DFT results

With r2SCAN+rVV10, we obtain for the reaction Si-CH3 + H2 → Si-H + CH4 of one molecule with one Si-CH3 bond in porous carbon-doped oxide (SiCOH) with a methyl-to-silicon ratio of 2:3 (Si27C18O45H54 supercell) (product state for one representative 1.84 Å Si–C bond, attacked Si initially coordinated by 3 O and 1 C, leaving C by 3 H and 1 Si at 111°, 111° and 112° to that bond) (remark: the glass is a bond-switching model) a partial charge of the attacked silicon from Bader analysis of 3.14 e and a Bader charge q of the attacking H from the incoming molecule of -0.68 e.
Calculations on the reaction Si-N + NH3 → Si-NH2 + H-N of one molecule with one Si-N bond in hydrogenated a-SiCN containing 39 atom % H (Si36N22C28H54 supercell) (at one 1.79 Å bond picked for a low product, with the attacked Si bonded to 4 N, and the leaving N to 3 Si at angles of 112° and 127° to the bond, with the molecule beside it, before it reacts) with r2SCAN+rVV10 (remark: the glass is a bond-switching model) yield a partial charge of the attacked silicon from Bader analysis of 3.08 e, an AIM charge on the departing nitrogen atom of -2.32 e, a QTAIM charge of the molecule's N atom of -1.18 e and a net Bader charge on the transferring H of 0.39 e.
With r2SCAN+rVV10, we obtain for the reaction Si-O + NH3 → Si-NH2 + H-O of one molecule with one Si-O bond in fluorinated silicate glass (SiOF) containing 7 at.% F (Si36F8O68 cell) (at one 1.61 Å bond picked for a low transition state, with the attacked Si bonded to 1 F and 3 O, and the leaving O to 2 Si at an angle of 135° to the bond, before the molecule comes) (remark: the glass is a bond-switching model) a partial charge of the attacked silicon from Bader analysis of 3.27 e and an AIM charge on the departing oxygen atom of -1.63 e.
With r2SCAN+rVV10, we obtain for the reaction Si-O + H2O → Si-OH + H-O of one molecule with one Si-O bond in Si22C22O33H66 supercell representing low-k OSG (SiCOH) with one terminal methyl per Si (single representative site, Si-O length 1.63 Å, attacked Si coordination 3 O + 1 C, leaving O coordination 2 Si, Si-O-Si angle 148 deg, intact molecule beside the bond) (remark: the glass is a bond-switching model) a partial charge of the attacked silicon from Bader analysis of 3.15 e, an AIM charge on the departing oxygen atom of -1.65 e, a QTAIM charge of the molecule's O atom of -1.26 e and a net Bader charge on the transferring H of 0.60 e.